{"formula": "silicon (100) surface, 2×1 dimer reconstruction, with one hydrogen atom on each dimer atom", "case": "reaction Si-H* + MoO2Cl2 → Si-(MoO2Cl2·H)*, supercell area of 1.18 nm²", "xc": "r2SCAN+rVV10", "dTS(H–Mo) of the bond formed in the reaction [angstrom]": 1.85, "dTS(O–Si) of the bond formed in the reaction [angstrom]": 1.96, "Si–H separation at the saddle point for the bond that breaks [angstrom]": 1.66, "lower bound on the imaginary frequency of the transition state [cm-1]": 81}